## ordered GaTe₀.₁₂₅Se₀.₆₂₅S₀.₂₅ in P3m1, neutral gallium-site vacancy (site 5 of 8), simulation box of 48 atoms
r2SCAN+D3(BJ) results
average nearest-neighbor outward relaxation at the defect site: -0.281 Å
maximum atomic displacement in the host lattice: 1.302 Å

## Fe1 La2 Li1 O6 in R-3
HSE06 hybrid DFT results
remark: not the ground state
calculated width of the largest electronic gap close to E_F: 2.656 eV
calculated HOMO-LUMO gap: 2.656 eV
largest atomic spin magnetic moment: 2.712 μB

## GaTaO4 in I41md
MACE-MPA-0 (machine-learned potential) results
ΔE_f: -2.57 eV per atom

## Hf4ZrCo5 in P4/mmm
r2SCAN+rVV10 results
total magnetic moment per atom: 0.48 μB/atom

## Hf2 Mg3 N6 Ta1 in C2/m
PET-MAD-S 1.6 (machine-learned potential) results
ΔE_f: -1.56 eV per atom

## B1 S1 Se1 in P-1
r2SCAN+D3(BJ) results
lattice constant a: 4.125 Å
unit cell dimension b: 5.692 Å
c lattice constant: 6.270 Å

## Cr1 Mo1 N4 W2 in P-6m2, neutral nitrogen-site vacancy (next to 3 Cr and 3 W), simulation box of 32 atoms
r2SCAN+SOC results
density of states within about 0.4 eV of the Fermi energy: 0.434 states/eV per atom

## Ag2 Ge1 Hg1 Te4 in I-4, neutral silver-site vacancy (site 2 of 2), simulation box of 32 atoms
GAM results
calculated HOMO-LUMO gap: 0.000 eV

## ordered Cd₂Zr₀.₅Ti₀.₅O₄ in P222₁
HSE06 hybrid DFT results
strong-absorption onset (α = 10 μm⁻¹): 4.281 eV
589 nm reflectivity: 12.66 %
589 nm refractive index: 2.104
extinction coefficient at 589 nm: 0.000
193 nm refractive index: 2.127
extinction coefficient at 193 nm: 0.895

## Pt3Te8 in R-3
DFT (PBEsol) results
density of states within about 0.4 eV of the Fermi energy: 0.512 states/eV per atom

## Ir3 Ti4 V1(100) surface in I4/mmm, 4.3 Å thick film
HSE06 hybrid DFT results
total magnetic moment per atom: 0.26 μB/atom

## Al1 As2 In5 Sb4 in Pmm2, neutral indium-site vacancy (site 1 of 5), simulation box of 24 atoms
r2SCAN meta-GGA results
density of states within about 0.4 eV of the Fermi energy: 0.335 states/eV per atom

## O7 Si2 Sr1 Ti1 in Cmcm, indium-for-titanium substitution, substitution level 1/4
r2SCAN+rVV10 results
calculated HOMO-LUMO gap: 1.700 eV

## C3 Hf4 N4 Zr3 in Cm, boron-for-carbon substitution (site 2 of 3), substitution level 1/9
SOGGA11 results
remark: doubtful: it includes the strain energy of another functional's geometry
energy of substitution: 1.45 eV

## Ti2 W1 in I4/mmm
v2-sregTM results
calculated bandgap: 0.00 eV

## As4 Mg1 Ru6 in P-6m2, neutral magnesium on the ruthenium site (4-fold site), relative to the pure elements, supercell of 33 atoms
HSE06 hybrid DFT results
remark: doubtful: it includes the strain energy of another functional's geometry
energy of formation: -0.03 eV